When Ge on C's site at the Frank partial of interstitial type in C (Fd-3m) (Burgers vector 1/3⟨111⟩, line along ⟨110⟩, fault plane (111), core structure: 5/7 ring, with every atom fourfold, one defect per 10.1 Å of line) is calculated with dielectric-dependent r2SCAN hybrid on r2SCAN geometries (remark: the same calculation in r2SCAN missed its lab check in Si), the defect–dislocation binding energy for q = 0, positive for attraction is 4.04 eV.
We ran rev-vdW-DF2 on r2SCAN+rVV10 geometries on the reaction W-O + H2O → W-OH + H-O of one molecule with one W-O bond in vitreous WO3 (one typical bond, r = 1.94 Å, θ(W–O–W) = 121°, nearest neighbors of attacked W: 6 O, of leaving O: 2 W) (remark: not checked against measurements; a learned potential made the glass; other bonds change too; its cells are open ones, with large voids; the search is unsure in glasses with a metal) and found that its pre-reactive complex energy relative to the separated reactants (free molecule and empty glass) is -0.79 eV.